Calculated properties

* V5O12 in No. 5: r²SCAN+U maximum integrated spin magnetization within an atomic sphere 0.77 μB
* GdAuSn in No. 186: r²SCAN maximum integrated spin magnetization within an atomic sphere 7.11 μB, total energy of the lowest non-AM ordering minus that of the lowest AM ordering -15 meV per magnetic atom
* ScTi2Nb in No. 123: r²SCAN maximum integrated spin magnetization within an atomic sphere 0.89 μB
* Y2MnIr4Ga3 in No. 115: r²SCAN maximum integrated spin magnetization within an atomic sphere 3.64 μB
* La3Co7Cu2 in No. 166: r²SCAN maximum integrated spin magnetization within an atomic sphere 1.66 μB
* Na2Ni3(PO4)2(OH)2 in No. 12: r²SCAN+U maximum integrated spin magnetization within an atomic sphere 1.69 μB
* Rb4PbNp3O12 in No. 229: r²SCAN+U maximum integrated spin magnetization within an atomic sphere 0.98 μB
* YNiRh4Ga2 in P4/mmm: r²SCAN maximum integrated spin magnetization within an atomic sphere 1.05 μB